gas-phase oxidative addition of CH4 to Pt(PF3)3 to form PtH(CH3)(PF3)3
functional: ωB97X-D3(BJ)
remark: the path may end in a higher isomer of the product
d(C–H) of the broken bond in the product: 3.79 Å
BO_Mayer(C–H) of the broken bond in the product: 0.12
product Pt-C bond length (bond formed by the reaction): 2.16 Å
Mayer bond order of the new Pt-C bond in the product: 0.72
product Pt-H bond length (bond formed by the reaction): 1.63 Å
Mayer bond order of the new Pt-H bond in the product: 0.74

interstitial C close to the interfaces between SiO2 and both polar basal faces of 4H-SiC (model 3), 0.6 Å into the amorphous SiO2 from interface 2, the C face, (000-1), of 4H-SiC against SiO2, bonded to 1 C + 1 O at charge +2, bonded to 1 C + 1 H + 2 Si at charge -2
functional: HISS
remark: one site in one model; includes a wider rearrangement of the stack; the defect moves or rebonds away from this site; the same calculation in HSE06 missed its lab check
effective Hubbard correlation energy U of the defect at charge -1: 0.40 eV

monoclinic HfO2, Sc–Al complex (Sc_Hf–Al_Hf), charge -1, spin 1/2, about C1 symmetry, nucleus: Hf with 7 O at 2.03 to 2.29 Å, 2.12 Å from the atom with the most spin
functional: HSE06
remark: this charge is never the stable one
Voronoi atomic spin population ρ: -0.017 electrons
s-orbital spin population in the atom's PAW sphere: -0.001 electrons
p-projected spin magnetization within the atom's PAW sphere: -0.001 electrons
atomic d spin population ρ_d (PAW sphere): -0.017 electrons

N substituting for O near the a-SiO2/a-InGaZnO4 interface, 0.3 Å from interface 1 in a-SiO2, coordinated by 1 In, 1 Si and 1 Zn
functional: HSE06
remark: one site in one model; a metastable level; includes a wider rearrangement of the stack; this method missed its lab check; includes rebonding
vertical charge transition level above the VBM of amorphous InGaZnO4 (charge 0 → +1): -0.05 eV
ionic relaxation energy in charge state +1 after a vertical transition from charge state 0: 2.15 eV
total mass-weighted displacement, +1/0: 17.0 amu^½ Å